With LAK on r2SCAN geometries, we obtain for a Zn atom (bonded to 4 O; 3.11 Å from the defect) at interstitial H (charge -1; as a hydroxyl; nearest metals Ga at 2.4 Å, In at 2.5 Å, Zn at 2.6 Å, In at 2.7 Å and Zn at 2.7 Å) in a-InGaZnO₄ obtained at a quenching rate of 270 K ps⁻¹ (remark: such values missed their lab check; a learned potential made the glass; it may ionize in a larger cell; metals trap two of the electrons, and in HSE06 such forms are almost never as stable as charge +1; includes a lasting rearrangement of the glass) a ⁶⁷Zn quadrupolar coupling constant C_Q of -16.6 MHz.